DFT results

At the DFT-PBEsol level, BaCuO2 (P3121) shows a V/N of 15.8 Å³/atom.

According to HSE06+D3, an isolated sheet of hafnium tungstate (HfW₂O₈) (P3̄m1, #164) (1L nanosheet) has a cleavage energy Ecl of 0.43 J m⁻².

At the AM05 level, Ag2In2SeTe3 (C2) shows a V/N of 32.5 Å³/atom.

At the DFT-r2SCAN level, Zn₂Hg₃Se₂Te₃ (Cm, #8) shows an alloy formation enthalpy from the Imm2 parent compounds Zn₅Se₂Te₃ and Hg₅Se₂Te₃ of 7.032 meV atom⁻¹.

At the HLE17 level, the TlHClBr (010) surface (Cm, #8) (thickness t = 15.0 Å) shows a theoretical band gap Eg of 4.60 eV.

According to DFT-r2SCAN, a neutral missing Au atom (v_Au) (next to 10 Au and 2 Ti) in Ti-Au compound TiAu₈ (I4/mmm, #139) (27-atom supercell, Au-rich conditions) has a formation enthalpy of 0.64 eV.

According to DFT (LDA), a (112̄0) surface slab of Sc-In-Al compound ScInAl (≈14-Å-thick layer) has a vacuum work function of 4.42 eV.

According to DFT-r2SCAN, a neutral missing O atom (v_O) in KBa₂O₆I (R3̄, #148) (30 atoms per supercell) has an average outward movement of the atoms coordinating the defect site of -0.179 angstrom and a maximum displacement of a host atom from its unrelaxed position of 0.347 angstrom.